First-principles data

Task: estimate the PBEsol result for Cd$_{3}$STe$_{2}$ (space group P3m1).
Answer: ΔH$_{f}$ -0.4 eV/atom

Task: estimate the MS2 result for Mg4GeSe5 (space group I4/m) (remark: doubtful: it includes the strain energy of another functional's geometry).
Answer: ΔH$_{f}$ -1.1 eV/atom

Q: What does RPA@r2SCAN give for PdSrSi$_{3}$ (space group I4mm) (remark: doubtful: it includes the strain energy of another functional's geometry)?
A: The ΔH$_{f}$ is -0.5 eV/atom.

Q: What does LDA give for Au2AgGa2 (space group P-3m1)?
A: The ΔH$_{f}$ is -0.2 eV/atom.

Task: estimate the HSE06 result for Sc2InAlN4 (space group P4mm).
Answer: ΔH$_{f}$ -1.2 eV/atom

Task: estimate the PET-MAD-S 1.6 (machine-learned potential) result for InTaSe$_{2}$ (space group P$\bar{6}$m2).
Answer: ΔH$_{f}$ -0.7 eV/atom

Q: What does HSE06 give for Mo$_{3}$Si$_{2}$ (space group P4/mbm)?
A: The ΔH$_{f}$ is -0.3 eV/atom.

Q: What does rVV10 give for Zn$_{3}$CuCa$_{2}$ (space group R$\bar{3}$m)?
A: The ΔH$_{f}$ is -0.3 eV/atom.

Task: estimate the HSE06 result for Al$_{4}$Ga$_{2}$PNAs$_{4}$ (space group Cm) (remark: doubtful: it includes the strain energy of another functional's geometry).
Answer: ΔH$_{f}$ -0.6 eV/atom

Q: What does rSCAN give for InAuTe$_{2}$ (space group I$\bar{4}$2d) (remark: doubtful: it includes the strain energy of another functional's geometry)?
A: The ΔH$_{f}$ is -0.3 eV/atom.

Task: estimate the PBEsol result for Zn$_{2}$OsY$_{3}$ (space group P4/mmm).
Answer: ΔH$_{f}$ -0.3 eV/atom

Q: What does PET-MAD-S 1.6 (machine-learned potential) give for palladium silver iodide (PdAg₂I₆) (space group P-31m)?
A: The ΔH$_{f}$ is -0.3 eV/atom.